With r2SCAN+rVV10, we obtain for the etch step (*Ge)2(*SiCl)GeCl → the surface without it + GeCl2(g) (GeCl2 leaving, with its neighbour's Cl; once the site has reacted with 1 Cl2) on bare Si0.5Ge0.5(100) surface, buckled-dimer p(2×2) phase (in-plane cell area of 1.22 nm²) (remark: for the first to leave a perfect terrace; its k-points omit Γ, so the gap may be too wide; one random arrangement of the alloy) a calculated gap of the thin slab with its surface states (after the step, with any gaseous product gone) of 0.42 eV.